According to GW (G0W0@PBE), ZrO2 [P42/nmc] has a theoretical bandgap energy of 5.53 eV. As measured, it has a band gap of 5.8 eV (tetragonal).